Calculated properties

the gas-phase dissociative ionization e⁻ + PdCl2(tmeda) → PdCl(tmeda) + Cl⁺ + 2 e⁻ (tmeda: tetramethylethylenediamine) was studied in ωB97M-V//ωB97X-D3(BJ) (remark: not checked against measurements), where its thermochemical threshold energy at 0 K equals 16.26 eV. C on N's site next to a vacancy of O in Si2N2O (Cmc21) (in its lowest form at each charge) was studied in DFT (r2SCAN) (remark: not checked against measurements), where its transition level above valence band (+1/0) equals 1.19 eV, its pressure coefficient of the transition level's height above the valence band (+1/0) equals -82 meV/GPa and its pressure coefficient of the transition level's depth below the conduction band (+1/0) equals 149 meV/GPa. A Ti dopant on a B site in cubic boron monoarsenide (net spin 0 μB at charge +1 and 1 μB at charge 0, in a metastable form at charge 0) was studied in DFT (r2SCAN) (remark: it has rearranged away from the named sites; such barriers missed their lab check, and real ones can be far lower), where its Marcus capture barrier (hole capture at charge 0) equals 0.29 eV. the reaction Ir(CH2CHCH2)(CO)3* + O* → Ir(CH2CCH2)(CO)3* + OH* on Ir(111) precovered with 7.4 O per nm² (1.61 nm² cell) was studied in RPBE//rev-vdW-DF2 (remark: the barrier may be far too high, as the path may not begin at the reactant's lowest pose; the clean surface was searched harder than the layer; the clean surface's cell may differ in width), where its energy of the transition state less that on the clean surface, both relative to the gas equals 2.30 eV. Vanadium (V, which isn't a vacancy) on Si's site in beta-Si3N4 (P63/m) (charge 0, spin 1/2, about Cs symmetry, nucleus: N with 2 Si at 1.72 Å and 1 V at 1.87 Å, 1.87 Å from the atom with the most spin) was studied in hybrid DFT (HSE06), where its net p spin on the atom (in its PAW sphere) equals 0.009 electrons. Within BEEF-vdW on rev-vdW-DF2 geometries, an ordered monolayer of the phosphonic acid C10H6F17O3P (R-PO(OH)2 → RPO3H* + H*, R = 1H,1H,2H,2H-perfluorodecyl, H* on a surface anion) on adsorbate-free rutile-type TiO2(110) (3.49 molecules per nm², 2 per cell) (remark: this kind of calculation missed its lab check; sensitive to the slab's thickness; such changes were mostly too negative) is found to have a change in work function on coating (the step in the vacuum level, with no band bending) of 0.89 eV. the (10-13)[1-210] symmetric tilt grain boundary in hcp Ru (pulled along its normal at 0 K with the lateral lattice held, 44-site bicrystal 2.7 Å across at its narrowest with boundaries 13 Å apart, 450 eV cutoff, strain counted from the clean bicrystal's length, tension positive) was studied in DFT (PBEsol) (remark: not fully relaxed), where its normal stress (at 15% strain) equals 25.3 GPa. the third intermediate in the aqueous cleavage of the Si-Si bond of SiH2-SiH2 in the ring SiH2(SiH2)5 (a cluster model of amorphous silicon) by F⁻ (3 further explicit waters, etchant at 1 mol/L, associative path; at this point: with the bond broken and a new group on the center) was studied in B3LYP-D4/C-PCM, where its Si-Si distance (bond to the leaving group) equals 4.664 Å. The band of the Ge-H stretch of GeH3 bonded to Si (4 modes per cell) at the reacting site after the step Ge2H6(g) → GeH3* + GeH3* (at two top atoms that face each other across a trough (bare Si and bare Si)) on H-terminated Si(110) (apart from the reaction site) (1.3 nm² cell) was studied in DFT (PBEsol) (remark: not checked against measurements; the product may have lower forms; rough, from few k-points), where its infrared intensity (per cell, summed over both in-plane directions) equals 490 km/mol. the gas-phase oxidative addition Ru(chd)(CO)2 + HBr → RuH(chd)Br(CO)2 (chd: 1,3-cyclohexadiene) was studied in PBE0-D3(BJ)//ωB97X-D3(BJ) (remark: the same calculation in ωB97M-V missed its lab check on transition metals' reaction enthalpies; the path may end in a higher isomer of the product), where its reaction enthalpy at 298 K equals -121.7 kJ/mol. Within r2SCAN ΔSCF on r2SCAN+rVV10 geometries, a C atom (in C5HF6O2; bonded to 3 F and C; one of 2 alike) of reacted hexafluoroacetylacetone (enol) (split into C5HF6O2 (on Ga) and H (on O)) on amorphous InGaZnO4 with 6.9 OH groups/nm² (coverage 0.86 per nm²) (remark: not checked against measurements; one small patch, and a learned potential made the glass; the surface is metastable, as it has a lower form; other products may be lower; less sure, as electrons probably drifted into a level that the hole pulls down) is found to have a core-level C 1s binding-energy shift (relative to C bonded to 3 F and C in gaseous Hhfac, a mean over 2 such atoms) of -1.38 eV and a final-state (screening) part of the C 1s shift (relative to C bonded to 3 F and C in gaseous Hhfac, a mean over 2 such atoms) of -0.97 eV. Within optB88-vdW//rev-vdW-DF2, the reaction Rh(MeCp)(chd)* → Rh(cyclo[CH2CHCHCHCHCH])(MeCp)* + H* on Rh(111) precovered with 1.3 (MeCp) per nm² (1.57 nm² cell, chd: 1,3-cyclohexadiene) (remark: the same calculation in rev-vdW-DF2 missed its lab check on clean surfaces' barriers) is found to have an activation barrier from the adsorbed reactant of 0.68 eV and an energy of the transition state less that on the clean surface, both relative to the gas of 0.18 eV. the reaction Hf(N(CH3)2)4(NH)* → Hf(N(CH3)2)3(NH)* + N(CH3)2* on Hf/N-terminated HfN(100) was studied in r2SCAN+rVV10//rev-vdW-DF2 (remark: the same calculation in rev-vdW-DF2 missed its lab check), where its activation barrier from the adsorbed reactant equals 0.69 eV. Within harmonic transition-state theory on rev-vdW-DF2, the reaction cyclo[C(CH3)(SiI)CHCHCHCH]* → cyclo[C(CH3)(Si)CHCHCHCH]* + I* on Si-terminated HfSi(210) (axes b < c < a) (remark: this method missed its lab check on barriers; no saddle, as the path falls straight to the products) is found to have a log10 of the forward rate constant in s⁻¹ (200 °C) of 9.6, a log10 of the forward rate constant in s⁻¹ (300 °C) of 10.1, a log10 of the forward rate constant in s⁻¹ (400 °C) of 10.4 and a log10 of the backward rate constant in s⁻¹ (300 °C, per site at unit coverages) of 11.4. Within DFT (r2SCAN), Se-doped SnO2 (P42/mnm, 3.12% of O sites substituted, 1.7×10²¹ cm⁻³) (periodic array of neutral dopants, at the undoped r2SCAN lattice, a competing form, site symmetry mm2) (remark: not checked against measurements) is found to have an energy relative to the preferred form with site symmetry m of 0.25 eV, a mean nearest-neighbor distance of Se of 2.365 Å, a shortest nearest-neighbor distance of Se of 2.347 Å, a longest nearest-neighbor distance of Se of 2.374 Å and a displacement of Se from the lattice site of 0.09 Å. an Al vacancy near the interface of pseudomorphic Al0.25Ga0.75N on GaN(0001) (6.1 Å into the Al0.25Ga0.75N from interface 2, the N face, (000-1), of GaN against Al0.25Ga0.75N, at a site bonded to 4 N) was studied in hybrid DFT (HSE06) (remark: one site in one model), where its net spin moment (charge state 0) equals 3 μB, its shortest distance across the vacancy, N-N (charge state 0) equals 3.43 Å and its largest Hirshfeld spin of one atom, on N (charge state 0) equals 0.62 μB. an O vacancy near the interface of orthorhombic HfO2(100) on amorphous Al2O3 (2.8 Å into the orthorhombic HfO2 from interface 2, at a site bonded to 4 Hf) was studied in hybrid DFT (HSE06) (remark: one site in one model), where its net spin moment (charge state +2) equals 0.00 μB and its shortest distance across the vacancy, Hf-Hf (charge state +2) equals 3.48 Å. Within PBEsol on rescaled r2SCAN geometries, a freestanding 2-nm-diameter nanowire oriented along the [111] direction of IrAl (Pm-3m) (122 atoms per repeat, as Al61Ir61, 300 K, current along the wire) (remark: not checked against measurements) is found to have a ballistic conductance (Fermi level shifted by -0.2 eV) of 8.04 G₀, a ballistic conductance (Fermi level shifted by -0.1 eV) of 7.82 G₀, a ballistic conductance (Fermi level shifted by +0.1 eV) of 12.6 G₀ and a ballistic conductance (Fermi level shifted by +0.2 eV) of 14.9 G₀. Intact adsorbed Sn(NMe2)4 on bare C54-TiSi2(001) (coverage 0.64 per nm²) was studied in r2SCAN on r2SCAN+rVV10 geometries (remark: the thin slab distorts; the surface is metastable, as it has a lower form; partly dissociated, with a bond stretched by over 18%; at best metastable, as a reacted form is lower), where its work function with the adsorbate equals 3.56 eV. The reaction 1/2 Cl2(g) → Cl(surface) on initially bare GaAs(110), after adsorbing 13.3 Cl per nm² (1.35 nm² cell) was studied in RPBE//r2SCAN+rVV10 (remark: r2SCAN+rVV10 missed its lab check on metals; a rebuilt layer, which a real surface needn't reach), where its mean reaction energy (from zero up to this coverage) equals -1.26 eV and its mean reaction energy (from 11.8 per nm² up to this coverage) equals -1.08 eV. the displacement of 2 H2O from [Cu(H2O)6]²⁺(aq) by C10H8N2(aq) to form [Cu(C10H8N2)(H2O)4]²⁺(aq) (ligand, in any protonation state: 2,2′-bipyridine) was studied in ωB97M-V/SMD//B3LYP-D4 with 12 explicit outer waters (remark: this method missed its lab check; the method's mean absolute error on like measurements is 2.5 log units), where its log10 of the binding constant at 25 °C equals 12.8 and its standard Gibbs energy of reaction at 25 °C equals -73.1 kJ/mol. aqueous Si–O cleavage of Si(OH)2F-OH by the H3PO4/H3O⁺ pair (3 further explicit waters, etchant at 1 mol/L, its parts already together, associative path) was studied in r2SCAN-D4/SMD//B3LYP-D4 (remark: this method missed its lab check; the change with temperature is unreliable), where its log10 of the Eyring rate per bond in s⁻¹ (80 °C, 1 mol/L of preassociated etchant) equals 4.2 and its log10 of the Eyring rate per bond in s⁻¹ (160 °C, 1 mol/L of preassociated etchant) equals 3.8. Within a mean-field microkinetic model on rev-vdW-DF2 (worse than guessing on published processes), thermal ALD of Ni2Si on Ni-terminated δ-Ni2Si(100) (axes b < a < c) from Ni(dmap)2, then SiHCl3, then H2 (doses: 10 Pa for 2 s then 100 Pa for 10 s then 100 Pa for 10 s, with 5 s purges, dmap: 1-dimethylamino-2-propoxide) (remark: this model missed its lab check; growth from the precursor alone may be false; the model has no sink for the precursor's carbon, so any that stays limits growth; some by-products' volatility is assumed; self-limited growth; not yet steady) is found to have a net Ni growth per cycle (100 °C) of 1.4 atoms/nm² and a net Si growth per cycle (100 °C) of 0.71 atoms/nm². Within DFT (r2SCAN), an In atom (bonded to 5 O; 2.98 Å from the defect) at an O vacancy holding two H (charge +2; as one H on metal and a hydroxyl; the missing O was bonded to 1 In and 2 Ga; nearest metals Ga at 2.0 Å, Ga at 2.1 Å, In at 2.4 Å, In at 3.0 Å and Ga at 3.7 Å) in a-In-Ga-O (cation ratio In:Ga = 2:1) (remark: such values missed their lab check, which had only other elements; a learned potential made the glass) is found to have a quadrupole coupling C_Q of ¹¹⁵In of -257 MHz and a field-gradient asymmetry η of 0.85.